Calculated properties

At the r2SCAN+U, fully quasi-harmonic level, spinel Cl<sub>4</sub>Li<sub>2</sub>Mn shows a r2SCAN+U full-QHA orientation-averaged linear expansion coefficient α<sub>L</sub>(300 K) of 38.1 10⁻⁶/K.